Calculated properties

- NaMoSi2O6 [C2/c, monoclinic]: r²SCAN+U average QTAIM atomic volume of Na 7.2 Å3, average QTAIM atomic volume of Mo 12.9 Å3, average QTAIM atomic volume of Si 2.9 Å3, average QTAIM atomic volume of O 14.2 Å3